{"compound": "bare W(110)", "system": "reaction SiMe3Cl → SiMe3* + Cl* (SiMe3Cl = chlorotrimethylsilane), 1.13 nm² cell, gas at 10 Pa", "method": "transition-state theory on optB88-vdW//r²SCAN+rVV10", "remark": "r2SCAN+rVV10 missed its lab check on sticking probabilities", "log10 of the net rate per site in s⁻¹, ignoring competing reactions (150 °C)": 1.4, "log10 of the net rate per site in s⁻¹, ignoring competing reactions (250 °C)": 1.2, "log10 of the net rate per site in s⁻¹, ignoring competing reactions (350 °C)": 0.9, "log10 of the net rate per site in s⁻¹, ignoring competing reactions (450 °C)": -0.6}
{"compound": "missing oxygen atom near the interface of o-Hf0.5Zr0.5O2(100) on a-SiO2", "system": "0.3 Å deep in the o-phase Hf0.5Zr0.5O2, relative to interface 1", "method": "DFT-HSE06", "remark": "one site in one model; this method missed its lab check", "transition level above valence band of orthorhombic Hf0.5Zr0.5O2 (+2/0) [eV]": 3.86, "transition level above valence band of orthorhombic Hf0.5Zr0.5O2 (0/-1) [eV]": 5.02, "transition level above valence band of orthorhombic Hf0.5Zr0.5O2 (-1/-2) [eV]": 5.05}
{"compound": "amorphous In-Ga-Zn oxide (In:Ga:Zn = 2:1:1)", "system": "Zn atom (bonded to 4 O at 1.97 to 2.01 Å), defect-free, quenched sample 5", "method": "LAK on r²SCAN geometries", "remark": "such values missed their lab check; a learned potential made the glass", "quadrupole coupling C_Q of ⁶⁷Zn [MHz]": -9.9}
{"compound": "sapphire (alumina)", "system": "F-on-O substitution neighboring a Mg-on-Al substitution, ground-state configuration in each charge state", "method": "DFT-HSE06", "remark": "the supercell may bias an open shell's anisotropy; not checked against measurements", "transition level above the valence band top at a hydrostatic volume change of -1.5% (+1/0) [eV]": 0.274, "transition level above the valence band top at a hydrostatic volume change of +1.5% (+1/0) [eV]": 0.327, "transition level above the valence band top at -2% biaxial strain in the (001) plane (+1/0) [eV]": 0.173, "transition level above the valence band top at +2% biaxial strain in the (001) plane (+1/0) [eV]": 0.238, "transition level above the valence band top at -1% strain under uniaxial stress along [100] in the most favourable orientation (+1/0) [eV]": 0.281, "transition level above the valence band top at +1% strain under uniaxial stress along [100] in the most favourable orientation (+1/0) [eV]": 0.282}
{"compound": "reaction OH* → H* + O* on Mo/N-terminated β-Mo2N(001)", "method": "RPBE//rev-vdW-DF2", "remark": "not checked against measurements", "reaction energy (each species adsorbed separately) [eV]": -0.22}
{"compound": "amorphous oxide with a metal composition of In:Ga:Zn = 3:2:1", "system": "In atom (bonded to 5 O; 3.31 Å from the defect) at an O vacancy (charge +2; the missing O was bonded to 2 In, 1 Ga and 1 Zn; nearest metals Zn at 2.5 Å, In at 2.8 Å, Ga at 2.8 Å, In at 3.3 Å and In at 3.5 Å)", "method": "DFT-r2SCAN", "remark": "not checked against measurements; a learned potential made the glass; includes a lasting rearrangement of the glass; without the cell's charged background, about 0.2 eV higher per unit of positive charge; with the core hole its sign may differ", "initial-state In 1s binding-energy shift (relative to its element's mean in the defect-free film) [eV]": 0.01, "initial-state In 1s binding-energy shift (relative to the same atom without the defect) [eV]": -0.10}
{"compound": "CCHCCHCH(C)O* + O* → CCHCCCH(C)O* + OH* step on the (10-15) surface of Ru", "method": "optB88-vdW//rev-vdW-DF2", "remark": "the same calculation in rev-vdW-DF2 missed its lab check", "activation barrier from the separately adsorbed reactants [eV]": 1.91}
{"compound": "a-HfO2 (6.7 OH/nm²)", "system": "reaction APTES → Si(OEt)2(C3H8N)* + OEt* (with further changes of bonds; APTES = (3-aminopropyl)triethoxysilane), A = 1.19 nm² per cell", "method": "r²SCAN+rVV10", "remark": "not checked against measurements; one patch of a glass that a learned potential made; other bonds change too", "reaction energy (from the separated reactants to the adsorbed products) [eV]": -2.56}
{"compound": "amorphous phosphosilicate with a 1:8 phosphorus-to-silicon atom ratio (represented by Si32P4O74)", "system": "reaction P-O + HCl → P-Cl + H-O of one molecule with one P-O bond, single 1.6 Å bond picked for low TS energy, attacked P 4-fold coordinated by O, leaving O 2-fold coordinated by P, bond angle at that O 133°", "method": "rev-vdW-DF2 on r²SCAN+rVV10 geometries", "remark": "the same calculation in r2SCAN+rVV10 missed its lab check on reaction energies; the glass is a bond-switching model", "reaction energy (from the free gas and the empty glass, negative if favourable) [eV]": 0.82}
{"compound": "silicon-I", "system": "substitutional Ta impurity, charge 0, spin 1/2, about D2d symmetry, nucleus: Si with 4 Si at 2.35 to 2.36 Å, 3.9 Å from the atom with the most spin, mean of 8 alike", "method": "DFT-HSE06", "remark": "the isotropic part lacks core polarization", "principal ²⁹Si hyperfine value (smallest in size) [MHz]": -30.5, "principal ²⁹Si hyperfine value (middle in size) [MHz]": -30.5, "principal ²⁹Si hyperfine value (largest in size) [MHz]": -34.1}
{"compound": "pristine NiAl(110)", "system": "surface Al atom (bonded to 6 Ni and 3 Al, and to C of the adsorbate; 0.1 Å below the adsorbate-free surface's top heavy atom) beside reacted hexafluorobutadiene (split into 2 × F (on Al) and C4F4 (on Al and Ni)), surface coverage 1.08 nm⁻²", "method": "r²SCAN on r²SCAN+rVV10 geometries", "remark": "other products may be lower", "Bader charge of Al (ground state) [e]": 1.77, "Bader charge of Al (with the core hole, counting its charge) [e]": 0.30}
{"compound": "CdCu2 Laves phase", "space_group": "P6_3/mmc", "method": "r²SCAN + spin-orbit coupling", "remark": "not checked against measurements", "ballistic conductance per area (across the (0001) plane) [×10¹⁵ S/m²]": 0.697, "ballistic conductance per area (across the (10-10) plane) [×10¹⁵ S/m²]": 0.800, "ballistic conductance per area (across the (11-20) plane) [×10¹⁵ S/m²]": 0.827, "ballistic conductance per area (across the (10-11) plane) [×10¹⁵ S/m²]": 0.789, "ballistic conductance per area (mean over all planes) [×10¹⁵ S/m²]": 0.787}
{"compound": "amorphous Si3N4 with 4.3 NH2 and 4.3 NH per nm²", "system": "reaction N-H* + Ru(tmm)(CO)3 → N-Ru(CO)3(tmm·H)* (Ru(tmm)(CO)3 = tricarbonyl(trimethylenemethane)ruthenium) at a full inhibitor layer of hexafluoroacetylacetone (enol) (bound by Hhfac + NH2* → C5HO2F6* + NH3; 1.7 per nm²), less one molecule per cell,, 1.16 nm² cell, gas at 10 Pa", "method": "transition-state theory on ωB97M-V//r²SCAN+rVV10", "remark": "not checked against measurements; its edge-sharing tetrahedra may be unusually reactive; one patch of a glass that a learned potential made; the slab has a lower form; with estimated vibrations", "Arrhenius activation energy of the reaction from the adsorbed state (250 °C) [eV]": 1.39, "log10 of the rate constant of the reaction from the adsorbed state in s⁻¹ (250 °C)": -0.4, "log10 of the reverse rate constant in s⁻¹ (250 °C)": 2.4, "log10 of the forward rate per site in s⁻¹, ignoring the reverse reaction (250 °C)": -6.9}
{"compound": "fcc iridium", "system": "Ir-vacancy-assisted migration of Ir-site Ga, path: the lowest for long-range travel", "method": "DFT-PBEsol", "remark": "this method missed its lab check", "lowest principal value of the saddle's elastic dipole less the ground state's orientation average (positive if it expands the crystal) [eV]": -1.9, "middle principal value of the saddle's elastic dipole less the ground state's orientation average (positive if it expands the crystal) [eV]": 2.7, "highest principal value of the saddle's elastic dipole less the ground state's orientation average (positive if it expands the crystal) [eV]": 15.4}
{"compound": "antipolar Pbca-ZrO2 with 6.25% of the host cations replaced by scandium and 1.56% of the oxygen sites left vacant to compensate", "system": "in-plane lattice fixed to the polar phase's (111) plane at +3% biaxial strain, most stable orientation of this phase, one Zr30Sc2O63 special quasirandom structure", "method": "DFT (LDA)", "remark": "not checked against measurements; the polar phase is strongly distorted", "energy relative to the polar Pca21 film [meV per formula unit]": 4.0}
{"compound": "amorphous oxide with a metal composition of In:Ga:Zn = 1:2:1", "system": "Zn atom (neighbours O at 1.84, 1.91 and 1.99 Å; nearest metal Ga at 2.73 Å; 2.0 Å from the defect) at an O vacancy (charge +1; the missing O was bonded to 1 In, 1 Ga and 1 Zn; nearest metals In at 1.9 Å, Zn at 2.0 Å, Ga at 2.6 Å, Ga at 3.7 Å and Ga at 3.9 Å)", "method": "DFT-r2SCAN", "remark": "not checked against measurements; a learned potential made the glass; the isotropic part lacks core polarization; this form is never the stable one in HSE06", "isotropic ⁶⁷Zn hyperfine coupling [MHz]": -20.9, "principal ⁶⁷Zn hyperfine value (smallest in size) [MHz]": -15.1, "principal ⁶⁷Zn hyperfine value (middle in size) [MHz]": -18.9, "principal ⁶⁷Zn hyperfine value (largest in size) [MHz]": -28.9}
{"compound": "bare (110) face of molybdenum", "system": "reaction MoO2Cl2 → MoO2Cl* + Cl* at a full inhibitor layer of butylphosphonic acid (bound by BuPO3H2 → PC4H10O3* + ½ H2; 5.9 per nm²), A = 1.54 nm² per cell", "method": "r²SCAN+rVV10", "remark": "not checked against measurements; from a constrained structure, not a true saddle; its electronic state is in doubt; the inhibitors move aside, over an unknown barrier", "transition-state energy (relative to the separated reactants) [eV]": 4.71}
{"compound": "amorphous In-Zn oxide (In:Zn = 1:3)", "system": "Zn atom (bonded to 3 O; to 4 O without the defect; 2.63 Å from the defect) at an O vacancy (charge +2; the missing O was bonded to 4 Zn; nearest metals Zn at 2.4 Å, Zn at 2.5 Å, Zn at 2.6 Å, Zn at 2.6 Å and Zn at 3.3 Å)", "method": "HSE06 on r²SCAN geometries", "remark": "such values missed their lab check; a learned potential made the glass; includes a lasting rearrangement of the glass", "quadrupole coupling C_Q of ⁶⁷Zn [MHz]": 51.3}
{"compound": "the gas-phase dissociation Si(CH2Ph)Cl3 → SiCl3 + CH2Ph", "method": "PBE0-D3(BJ)//ωB97X-D3(BJ)", "remark": "not checked against measurements", "bond dissociation energy at 0 K [eV]": 3.30}
{"compound": "hexagonal Cu2La", "space_group": "P6/mmm", "system": "orientation-averaged, single crystal, diffuse surface scattering (p = 0)", "method": "PBEsol + a Boltzmann size-effect model", "remark": "not checked against measurements; its bulk resistivity comes from a calculation that missed its lab check", "square-wire resistivity at 295 K (5 nm wide) [μΩ cm]": 41.8, "square-wire resistivity at 295 K (10 nm wide) [μΩ cm]": 29.8, "square-wire resistivity at 295 K (20 nm wide) [μΩ cm]": 23.9, "square-wire resistivity at 295 K (50 nm wide) [μΩ cm]": 20.6}
{"compound": "Al/Sc-terminated Al3Sc(111) with N in a subsurface interstitial position", "system": "1.1 N/nm², most stable site at depth ≤ 2.15 Å", "method": "RPBE on rescaled rev-vdW-DF2 geometries", "remark": "the same calculation in rev-vdW-DF2 missed its lab check on pure metals", "absorption energy (N taken from gaseous NH3 minus 3/2 H2, negative if exothermic) [eV]": 0.11, "energy relative to N on the surface [eV]": 0.14}
{"compound": "TiP-type ZrAs", "space_group": "P63/mmc", "system": "r2SCAN structure", "method": "PBEsol + Boltzmann transport with a constant mean free path", "remark": "the same calculation in r2SCAN missed its lab check", "apparent carrier density from the size of the mean Hall coefficient at 295 K [×10²² cm⁻³]": 0.677, "Hall mobility at 295 K per nm of mean free path [cm²/(V s)]": 3.26}
{"compound": "one Al atom on free-standing monolayer 1H-MoSe2 with O in place of one Se of the upper face", "method": "RPBE on r²SCAN+rVV10 geometries", "remark": "the same calculation in r2SCAN+rVV10 missed its lab check", "binding energy (at its deepest site, against the free atom, positive if bound) [eV]": 1.55, "energy relative to the free atom (at the transition state for passing through) [eV]": 1.36, "energy relative to an adatom on the pristine sheet (at its deepest site) [eV]": -0.77, "energy relative to an adatom on the pristine sheet (at the transition state for passing through) [eV]": 2.14}
{"compound": "C2H2 on an otherwise clean Rh(111) surface", "system": "molecular adsorption, coverage 1.01 nm⁻²", "method": "RPBE", "shortest bond from adsorbate C to surface Rh [Å]": 2.01}
{"compound": "gaseous Se(SiMe3)2", "method": "PBE0-D3(BJ)", "dipole moment [D]": 1.77, "HOMO energy [eV]": -6.39, "computed HOMO-LUMO gap [eV]": 6.05, "zero-point energy [kJ/mol]": 588.7, "standard entropy at 298 K [J/(mol K)]": 534, "harmonic wavenumber of the strongest infrared band [cm-1]": 841}
{"compound": "hexagonal lanthanum oxide", "space_group": "P-3m1", "system": "Li interstitial", "method": "DFT-r2SCAN", "Bader charge of the Li atom (defect charge +1) [e]": 0.89}
{"compound": "amorphous oxide with a metal composition of In:Ga:Zn = 2:2:1", "system": "Ga atom (bonded to 4 O; 3.51 Å from the defect) at interstitial H (charge -1; as H on metal; nearest metals In at 1.7 Å, In at 3.1 Å, In at 3.2 Å, Ga at 3.4 Å and Ga at 3.5 Å)", "method": "LAK on r²SCAN geometries", "remark": "such values missed their lab check; a learned potential made the glass; usually not the lowest form at this charge; includes a lasting rearrangement of the glass", "quadrupole coupling C_Q of ⁷¹Ga [MHz]": -12.7}
{"compound": "gaseous SbH2(NEtMe)", "method": "PBE0-D3(BJ)", "shortest Sb-H distance (centre to ligand) [Å]": 1.713, "longest Sb-H distance (centre to ligand) [Å]": 1.729, "Sb-N distance (centre to ligand) [Å]": 2.030, "intrinsic atomic orbital charge on the central Sb [e]": 0.57, "Bader charge on the central Sb [e]": 1.20}
{"compound": "iridium cluster (n = 2) on a bare IrO2(110) substrate", "system": "lowest-energy structure found, unreacted with the surface", "method": "DFT-PBEsol", "remark": "the same calculation in r2SCAN+rVV10 missed its lab check; the thin slab distorts", "energy per atom relative to the bulk metal [eV]": 2.49, "binding energy per atom against free atoms (positive if bound) [eV]": 5.89}
{"compound": "Si(SiH3)F2–SiH3 in an aqueous environment", "system": "pre-attack state, target bond denoted by the dash", "method": "ωB97M-V/SMD//B3LYP-D4", "Si-Si Wiberg bond order (bond to the leaving group)": 0.94, "intrinsic atomic orbital charge on the central Si [e]": 1.17, "intrinsic atomic orbital charge on the leaving Si [e]": 0.35, "HOMO energy [eV]": -9.652, "LUMO energy (may be a diffuse state) [eV]": 0.825}
{"compound": "F–P bond cleavage (PF* → F* + P*) on the Si termination of hexagonal MoSi2(10-11)", "method": "r²SCAN+rVV10//rev-vdW-DF2", "remark": "not checked against measurements", "reaction energy (each species adsorbed separately) [eV]": -1.50}
{"compound": "near-interfacial V_In defect with one H atom added, a-HfO2 on a-In3GaZn2O8", "system": "3.2 Å deep in a-In3GaZn2O8, measured from interface 1", "method": "DFT-HSE06", "remark": "one site in one model", "net spin moment (charge state -1) [μB]": 1, "length of the H atom's shortest bond, to O (charge state -1) [Å]": 0.968, "intrinsic atomic orbital (IAO) charge of the H atom (charge state -1) [e]": 0.39, "largest Hirshfeld spin of one atom, on O (charge state -1) [μB]": 0.54}